Within r2SCAN+rVV10, a surface F atom (bonded to Al; level with the adsorbate-free surface's top heavy atom; one of 5 alike) beside intact adsorbed AlCl3 on AlN(0001) with 75% F coverage relative to the top-layer Al sites (coverage 1.00 per nm²) (remark: the slab has an unscreened polarization field; partly dissociated, with a bond stretched by over 18%; at best metastable, as a reacted form is lower; a bond of the surface opens) is found to have a bond length F-Al of 1.65 Å.